cubic HgMgLiAs (No. 216) by WC => formation energy from the elements -0.58 eV/atom
SrAg2SnSi (I4mm) by SCAN+rVV10 => formation energy from the elements -0.35 eV/atom
monoclinic NaC2Se2 (No. 12) by DFT-LDA (remark: doubtful: it includes the strain energy of another functional's geometry) => formation energy from the elements 0.21 eV/atom
orthorhombic AlZnLa (No. 44) by DFT (PBEsol) => formation energy from the elements -0.42 eV/atom
tetragonal Hg2ZnMgS4 (No. 121) by HSE06 hybrid DFT => formation energy from the elements -0.75 eV/atom
cubic ordered Mg0.5Zn0.5Ag (No. 225) by PET-OMAD-S (machine-learned potential) => formation energy from the elements -0.17 eV/atom
TaNbPt2Pd8 (C2/m) by r2SCAN-L => formation energy from the elements -0.40 eV/atom
monoclinic Sn2BaCs2Te4 (No. 12) by DFT-LDA (remark: doubtful: it includes the strain energy of another functional's geometry) => formation energy from the elements -0.89 eV/atom
Cu3ZnO4 (P-43m) by DFT (PBEsol) => formation energy from the elements -0.66 eV/atom
orthorhombic Mo3TaTi2 (No. 35) by r2SCAN+SOC => formation energy from the elements -0.04 eV/atom
orthorhombic MoLuN3 (No. 40) by PET-MAD-S 1.6 (machine-learned potential) => formation energy from the elements -1.10 eV/atom
tetragonal Rh2BaB2 (No. 139) by DFT (PBEsol) => formation energy from the elements -0.50 eV/atom
cubic SnNiAgSc (No. 216) by MS2 => formation energy from the elements -0.41 eV/atom
orthorhombic Ga2Al3PAs4 (No. 44) by DFT-LDA (remark: doubtful: it includes the strain energy of another functional's geometry) => formation energy from the elements -0.42 eV/atom
rhombohedral Co3ZnY2 (No. 166) by DFT (PBEsol) => formation energy from the elements -0.20 eV/atom
hexagonal Hf4SbC2As (No. 187) by r2SCAN meta-GGA => formation energy from the elements -1.00 eV/atom
rhombohedral AlScGa6O12 (No. 148) by r2SCAN+D3(BJ)-ATM => formation energy from the elements -2.40 eV/atom
orthorhombic AuTa (No. 67) by WC => formation energy from the elements -0.11 eV/atom
orthorhombic lutetium(III) sulfide (No. 62) by HSE06+D3(BJ) => formation energy from the elements -2.45 eV/atom
CdAlPS (R3m) by r2SCAN meta-GGA => formation energy from the elements -0.78 eV/atom
monoclinic ordered VI0.75Br1.25 (No. 8) by rVV10 (remark: not the ground state) => formation energy from the elements -0.97 eV/atom
rhombohedral SnB2TiS6 (No. 148) by HSE06 hybrid DFT => formation energy from the elements -0.62 eV/atom
tetragonal Zn2Ni3Cr (No. 123) by mBEEF => formation energy from the elements -0.06 eV/atom
orthorhombic AlY5N6 (No. 65) by DFT (PBEsol) => formation energy from the elements -1.60 eV/atom